First-principles data

* c-BAs, substitutional Y impurity at the B site (YB), charge +2, Y relaxed off the site: HSE06 (remark: rough, as its electronic state depends on the k-points; the force constants are rough) longitudinal force constant between Y and each of the 2 nearest As atoms neighboring it or its starting site 11.8 eV/Å², stretching constant k(Y–As) for the 3rd nearest As among atoms neighboring Y or its starting site 10.9 eV/Å², longitudinal force constant between Y and each of the 2 nearest B atoms neighboring it or its starting site 2.7 eV/Å², stretching constant k(Y–B) for the 3rd nearest B among atoms neighboring Y or its starting site 2.6 eV/Å², k_stretch(Y–As) for the 4th closest As to Y among those adjacent to it or to its initial site 4.7 eV/Å²